Within HSE06 hybrid DFT, a lutetium–copper defect pair (Lu_Hf–Cu_i) in baddeleyite-type hafnia (charge +1, spin 1/2, about C1 symmetry, nucleus: Lu with 7 O at 2.14 to 2.32 Å, part of the defect, 2.99 Å from the atom with the most spin) (remark: the isotropic part lacks core polarization) is found to have a Fermi contact hyperfine coupling of ¹⁷⁵Lu of -7.96 MHz and an anisotropic ¹⁷⁵Lu hyperfine constant b (A∥ = a + 2b) of 0.27 MHz.
Within r2SCAN meta-GGA, a single Mo impurity atom in glassy SiOₓ with x = 1.75 (q = +3, E_F = E_g/2 above the VBM, average of the lowest-energy sites of all cells) (remark: not checked against measurements; the glass is a bond-switching model) is found to have an incorporation energy with respect to bulk Mo of 10.12 eV and a solution energy relative to a free Mo atom of 4.51 eV.
Within DD-PBE0, interstitial hydrogen in amorphous indium niobium oxide (In:Nb = 5:1) (E_F at the CBM, referenced to ½H2) (remark: a learned potential made the glass; not checked against measurements; single trapped electrons weren't searched, and may be lower in hybrids; some of its traps are shallow in r2SCAN, and may ionise in a larger cell) is found to have a site-to-site variation (standard deviation) of ΔH_f for the defect with charge -1 of 0.39 eV.
Within r2SCAN meta-GGA, Te on As's site next to a vacancy of Ga in CuAu-I ordered InGaAs2 in P-4m2 (In and Ga in alternate (001) planes (the real alloy is mostly random), charge -2, atom: In with 3 As at 2.62 to 2.63 Å and 1 Te at 2.80 Å, 2.8 Å from the defect) is found to have a net Bader charge on In in the ground state of 0.69 e and a defect-induced change in the Bader charge on indium of -0.02 e.
A magnesium–vacancy defect pair (Mg_In–Vac_P) in zinc-blende indium(III) phosphide (q = +1, S = 1/2, approximately C_3v symmetry) was studied in DD-PBE0 on HSE06 geometries (remark: this charge is never the stable one), where its total net spin on indium atoms equals 0.65 electrons, its total net spin on magnesium atoms equals 0.05 electrons and its total net spin on phosphorus atoms equals 0.30 electrons.
A phosphorus–phosphorus defect pair (P_Si–P_Si) in hafnon (hafnium orthosilicate) (charge +1, spin 1/2, about C1 symmetry, nucleus: O with 1 P at 1.68 Å and 2 Hf at 2.11 to 2.19 Å, 1.68 Å from the atom with the most spin) was studied in r2SCAN on HSE06 geometries (remark: this charge is never the stable one; in a test radical the isotropic part was over 25% off the all-electron value), where its isotropic hyperfine parameter a for ¹⁷O equals -157 MHz and its electron–nuclear dipolar coupling constant T for ¹⁷O (A∥ = A_iso + 2T) equals -27.2 MHz.
Within r2SCAN+rVV10, the ligand transfer F* + Al(C2H5)3 → C2H5* + AlF(C2H5)2, which hands C2H5 to a top In atom (originally bonded to 3 O and 3 F) on fluorinated (111) surface of cubic bixbyite In2O3, 3.4 F atoms/nm² (1.78 nm² supercell) is found to have a C-In separation at the saddle point (bond formed in the reaction) of 2.32 angstrom, an Al-F separation at the saddle point (bond formed in the reaction) of 1.78 angstrom, an interatomic Al-C distance in the activated complex (bond cleaved by the reaction) of 2.31 angstrom, an interatomic F-In distance in the activated complex (bond cleaved by the reaction) of 2.80 angstrom and a lower bound on the imaginary frequency of the first-order saddle point of 66 1/cm.
Within GGA-PBEsol, W-site Al at the commensurate WSi2(110)/TaN(0001) heterointerface, with tetragonal WSi2 and Ta-terminated TaN of WC type (1 solute per 0.71 nm², 4:9 surface unit cell match, twist angle 0.2°, TaN strain 3.1% and 2.3%) (remark: not checked against measurements; an idealized interface, with no sites tried inside the TaN) is found to have an energy change on moving the solute from a substitutional site in bulk WSi2 to the most stable segregation site of -2.05 eV.
Within optB88-vdW on rev-vdW-DF2 geometries, an ordered monolayer of the phosphonic acid C4H11O3P (R-PO(OH)2 → RPO3H* + ½ H2, R = butyl) on bare Pt(111) surface (molecules packed at 4.28 per nm², 2 to a cell) (remark: this kind of calculation missed its lab check; such changes were mostly too negative; noisy by about 0.05 eV) is found to have a work function change upon coating of -2.03 eV.
An aluminum–vacancy defect pair (Al_Si–Vac_O) in tetragonal zirconium orthosilicate in I41/amd (charge +2, spin 1/2, about C1 symmetry, nucleus: Zr with 8 O at 2.13 to 2.32 Å, 4.73 Å from the atom with the most spin) was studied in DD-PBE0 on HSE06 geometries (remark: the isotropic part lacks core polarization), where its anisotropic component (A∥ − A_iso)/2 of the ⁹¹Zr hyperfine tensor equals -0.36 MHz.
Within r2SCAN+rVV10//rev-vdW-DF2, CH2CHCH2-precovered Ir(111) (2.9 CH2CHCH2 per nm²) with adsorbed CH3CH2I (supercell area of 1.03 nm²) (remark: the same calculation in rev-vdW-DF2 missed its lab check on clean surfaces) is found to have a binding energy to the surface (negative if bound) of -1.00 eV and a shift in adsorption energy vs. the clean surface (positive if weaker) of 0.42 eV.
Within r2SCAN+rVV10, the band of the symmetric Mo-O stretch of O bonded to Mo and three Zn (mixed with the Zn-O stretch of O bonded to Mo and three Zn; one mode per cell) at the reacting site after the step MoO2Cl2 → MoO2Cl* + Cl* on bare wurtzite ZnO(10-10) (1.3 nm² cell) (remark: such values missed their lab check in r2SCAN+rVV10; the product may have lower forms) is found to have a harmonic frequency of 588 1/cm.